DFT results

1. otherwise clean Si(001)-2×1, reaction Ga(C2H5)2* → GaC2H5* + H* + C2H4(g) (β-hydride elimination; the group's β H atom goes to a surface Si atom that is three or more bonds from its site) at the two atoms of one dimer (Si-Ga(C2H5)2 and Si-H), 2.36 nm² cell: RPBE//r²SCAN+rVV10 (remark: not checked against measurements; the surface rearranged as it relaxed) E_a, largest rise from a local minimum to a saddle point 0.42 eV
2. α-cristobalite SiO2(101) with 4.9 single silanols per nm², reaction O-SiCl3* + H2 → O-SiHCl2* + HCl (co-reactant's ligand exchange; following O-H* + SiCl4 → O-SiCl3* + HCl; the grafted Si is bonded to one O of the surface), 1.63 nm² cell: rev-vdW-DF2//r²SCAN+rVV10 (remark: r2SCAN+rVV10 missed its lab check on barriers) ΔE‡ relative to the adsorbed reactants 2.16 eV, E_TS relative to the separated reactants 2.09 eV, backward activation energy from the adsorbed product complex 1.40 eV, largest energy rise from any state to any later state along the reaction coordinate, including product desorption 2.16 eV
3. H-covered Ge(110) with one adatom bound to each topmost Ge, etch step (*Ge)(*GeH)2Ge• + CH2F2(g) → (*Ge)(*GeH)2GeF + CH2F(g) (the dangling bond taking F from CH2F2), 1.36 nm² surface cell: rev-vdW-DF2//r²SCAN+rVV10 (remark: r2SCAN+rVV10 missed its lab check on barriers; semilocal DFT tends to lower or remove radicals' barriers) reaction barrier measured from the adsorbed initial state 1.07 eV, barrier height relative to the separated reactants 0.90 eV, backward barrier from the surface-bound products 0.55 eV, overall activation barrier including desorption (largest uphill energy difference from any state to a later one) 1.07 eV
4. β-Si3N4(0001) with 6.0 NH2 and 6.0 NH per nm², etch step (*N)2(*NH)SiH + HF(g) + H2O(g) → (*N)2(*NH)SiF + H2(g) + H2O(g) (HF replacing H, with H2O as the proton's relay), 1.50 nm² cell: RPBE//r²SCAN+rVV10 (remark: r2SCAN+rVV10 missed its lab check on barriers; a higher saddle may lie on the way) reaction barrier measured from the adsorbed initial state 2.04 eV